Simulation summary

[SOGGA] (110)-oriented cuprous oxide surface (Cmcm), film 13.1 angstroms in thickness: ionisation energy = 5.26 eV [experimental value: Cu2O (Pn-3m): ionisation energy = 5.4 eV]
[DFT (LDA)] (100)-oriented LiSr2RuO6 surface (I4/m), film 5.4 angstroms in thickness: ionisation energy = 5.86 eV
[optB88-vdW] (001)-oriented lithium oxide surface (P42/mnm), film 9.2 angstroms in thickness: ionisation energy = 5.28 eV
[hybrid DFT (HSE06)] Rb2NiSb2, thin (100)-oriented layer, roughly 7 angstroms thick, using the ordered phase's crystallographic axes, outermost antimony atoms replaced by phosphorus: ionisation energy = 2.36 eV
[DFT (r2SCAN)] CsAgBr2, thin (100)-oriented layer, around 10 angstroms thick, outermost silver swapped out for gold: ionisation energy = 5.82 eV
[DFT (PBEsol)] (110)-oriented In2GeTe surface (I-42d), film 6.8 angstroms in thickness: ionisation energy = 4.65 eV
[rMS-RPBEl] (100)-oriented Li4OBr2 surface (I4/mmm), film 5.8 angstroms in thickness: ionisation energy = 5.50 eV
[DFT (PBEsol)] (11-20)-oriented Si3CGe2 surface (P3m1), film 3.6 angstroms in thickness: ionisation energy = 4.94 eV